Computed values

[SCAN] CaN2Zr in P4/nmm (remark: doubtful: it includes the strain energy of another functional's geometry): formation energy = -1.58 eV/atom
[mBEEF] C10H4O2S4 in P-1 (remark: doubtful: it includes the strain energy of another functional's geometry): formation energy = -0.14 eV/atom
[hybrid DFT (HSE06)] BaS4SrTi in P2_1/m: formation energy = -1.98 eV/atom
[DFT (r2SCAN)] BaCaHgP2 in Cmc21: formation energy = -1.03 eV/atom
[r2SCAN-L] Cu2H4RbTl in F-43m: formation energy = 0.00 eV/atom
[DFT (r2SCAN)] Ba2BiO9ScSn2 in Cmmm: formation energy = -2.44 eV/atom
[SevenNet-0 (machine-learned potential)] LaMgNO in Pca2_1: formation energy = -2.01 eV/atom
[rVV10] Pt2S3Te in P3m1: formation energy = -0.38 eV/atom
[SCAN+rVV10] Hf3Se7Te3Zr2 in P3m1: formation energy = -1.31 eV/atom
[BLYP] HgLa2O2PdSb2 in P-4m2 (remark: doubtful: it includes the strain energy of another functional's geometry): formation energy = -1.84 eV/atom
[BEEF-vdW] HfNi3P4PdZr2 in Pm (remark: doubtful: it includes the strain energy of another functional's geometry): formation energy = -0.95 eV/atom
[PET-MAD-S 1.6 (machine-learned potential)] GePbC in I41md: formation energy = 0.94 eV/atom
[PET-OMat-S (machine-learned potential)] N4Nb3Ta in C2/c: formation energy = -1.08 eV/atom
[DFT (r2SCAN)] HfSe6Sn2, 2D form: formation energy = -0.75 eV/atom
[DFT (r2SCAN)] Mn5Ir in Amm2: formation energy = 0.36 eV/atom
[MACE-MPA-0 (machine-learned potential)] CuInO in Cmme: formation energy = -0.54 eV/atom
[r2SCAN+D3(BJ)] Pd4In3Sn3 in Pm (remark: doubtful: it includes the strain energy of another functional's geometry): formation energy = -0.43 eV/atom
[SevenNet-0 (machine-learned potential)] Co3Ge4Ni in C2/m: formation energy = -0.27 eV/atom
[PET-OMat-S (machine-learned potential)] Cr2Ir3Ni3 in Fmmm: formation energy = -0.10 eV/atom
[DFT (r2SCAN)] Ni2W in C2/m: formation energy = 0.06 eV/atom
[WC] CuPb4S2Te3 in I4mm (remark: doubtful: it includes the strain energy of another functional's geometry): formation energy = -0.25 eV/atom
[optB86b-vdW] Pd2S3Se in P2_1 (remark: doubtful: it includes the strain energy of another functional's geometry): formation energy = -0.35 eV/atom
[DFT (r2SCAN)] Pt10InPb in Pmmm: formation energy = -0.15 eV/atom
[DFT-LDA] Ag7Cu in R-3m (remark: doubtful: it includes the strain energy of another functional's geometry): formation energy = 0.07 eV/atom
[DFT (PBEsol)] CaH4K2 in I4/mmm: formation energy = -0.35 eV/atom
[DFT (r2SCAN)] MgCdHg2Te4 in I-42m: formation energy = -0.49 eV/atom
[DFT (r2SCAN)] Ta4Ti5 in I4/mmm: formation energy = 0.11 eV/atom
[DFT (r2SCAN)] Hf6HgBi2 in P-62m: formation energy = -0.13 eV/atom
[OFR2] Nb4CrOsB4 in P4/m: formation energy = -0.66 eV/atom
[DFT (PBEsol)] Au3GaTe4 in I-42m: formation energy = -0.07 eV/atom
[hybrid DFT (HSE06)] V7Zn in I4/mmm: formation energy = 0.02 eV/atom
[WC] ZrTaPt8 in Cmmm (remark: doubtful: it includes the strain energy of another functional's geometry): formation energy = -0.38 eV/atom